Calculated properties

Pt<sub>2</sub>CuAl intermetallic in P2/m by MACE-MPA-0 (machine-learned potential) => lowest zone-center optical phonon frequency (negative if imaginary) 51.21 1/cm
Ga<sub>7</sub>P<sub>4</sub>Sb<sub>3</sub> in R3m, ε<sub>biax</sub> = -1.5% in the (11-20) plane by PET-OMat-S (machine-learned potential) => total energy per atom referenced to zero strain 4.335 meV/atom, mean biaxial stress (tension positive) -1.898 GPa
Cu<sub>2</sub>Ni<sub>3</sub>Sn<sub>2</sub> intermetallic in C2/m, ε<sub>biax</sub> = +1.5% in the (001) plane by DFT (r2SCAN) => a-axis lattice constant 11.56 Å, cell parameter along the b axis 4.087 Å, c 4.826 Å, volumetric mass density 8.055 g/cm^3, mean NN distance 2.436 Å, minimum distance from Sn to its nearest neighbors 2.520 Å
PdCo2Pt5Ni2 in P2/m by SevenNet-0 (machine-learned potential) => B<sub>0</sub> 214 GPa
ZnY<sub>2</sub>GeN<sub>4</sub> in I-42m by hybrid DFT (HSE06) => calculated bandgap 1.9 eV
POCl<sub>3</sub> in Pmn2<sub>1</sub> by rev-vdW-DF2 (remark: doubtful: two programs disagree under rev-vdW-DF2) => mean atomic volume 28 Å^3/atom
Pb<sub>4</sub>GeSe<sub>5</sub> in I4 by optB88-vdW => harmonic mean of the directional hole effective masses 0.315 m₀
AuPd<sub>2</sub>AgSn<sub>2</sub> intermetallic in P3m1 by rMS-RPBEl => mean atomic volume 18 Å^3/atom
ZrSn<sub>3</sub>Se<sub>8</sub> (zirconium tin selenide) in Cm by r2SCAN+D3(BJ) => mean density of states in a window of roughly ±0.4 eV centred on E<sub>F</sub> 0.257 states/eV per atom
Sr<sub>2</sub>Zr<sub>3</sub>O<sub>8</sub> (strontium zirconium oxide) in C2/m, at p = 8 GPa by RS-DDH => calculated bandgap 6.5 eV
Ba<sub>2</sub>MnO<sub>3</sub> (barium manganese oxide) in P-3m1, at p = 8 GPa by hybrid DFT (HSE06) (remark: doubtful: two programs disagree under PBEsol) => a-axis lattice constant 3.547 Å
HfTi<sub>2</sub>Cr<sub>2</sub>N<sub>5</sub> (hafnium titanium chromium nitride) in R3m, in the unit cell of HfTi<sub>2</sub>Mo<sub>2</sub>N<sub>5</sub> by DFT-PBEsol => mean density of states in a window of roughly ±0.2 eV centred on E<sub>F</sub> 0.360 states/eV per atom, spin polarisation near the Fermi level -14.17 %, maximum local spin moment 2.219 μ_B
MgBe<sub>3</sub>SeTe<sub>3</sub> in Amm2 by hybrid DFT (HSE06) => mean atomic volume 24 Å^3/atom
Lu<sub>6</sub>TeO<sub>12</sub> in R-3 by MS2 => mean atomic volume 13 Å^3/atom
VMoSiC<sub>3</sub> in P3m1 by DFT (LDA) (remark: doubtful: it includes the strain energy of another functional's geometry) => E<sub>f</sub> 0.2 eV/atom
InAlPSb in Pmmm by DFT-PBEsol => mean atomic volume 21 Å^3/atom